{"formula": "w-aluminium nitride", "case": "Cl_N, charge -1, spin 1/2, about Cs symmetry, nucleus: Al with 3 N at 1.88 to 1.97 Å and 1 Cl at 2.36 Å, 2.94 Å from the atom with the most spin, mean of 2 alike", "xc": "r2SCAN on HSE06 geometries", "e²qQ/h of ²⁷Al [MHz]": 7.91, "integrated spin magnetization in the atom's Voronoi volume [electrons]": 0.132}
{"formula": "α-Al2O3", "sg": "R-3c", "case": "Ge on Al's site next to interstitial H, charge +1, spin 1/2, about C1 symmetry, nucleus: Al with 6 O at 1.83 to 1.99 Å, 3.45 Å from the atom with the most spin", "xc": "DD-PBE0 on HSE06 geometries", "remark": "this charge is never the stable one", "e²qQ/h of ²⁷Al [MHz]": -3.11, "integrated spin magnetization in the atom's Voronoi volume [electrons]": 0.005}